Calculated properties

Within a mean-field microkinetic model on RPBE//rev-vdW-DF2 (worse than guessing on published processes), the IrCp(CO)2/CH3CH2I/H2 thermal ALD process for Ir on Ir(111) (doses: 10 Pa for 2 s then 100 Pa for 10 s then 100 Pa for 10 s, with 5 s purges) (remark: this model missed its lab check; the precursor already loosens a ligand as it lands; the model has no sink for the precursor's carbon, so any that stays limits growth; no growth of Ir, with solid C favoured; that may be false, as this functional puts deposition too far uphill) is found to have a net growth per cycle (GPC) of Ir at 300 °C of 0.00 atoms/nm².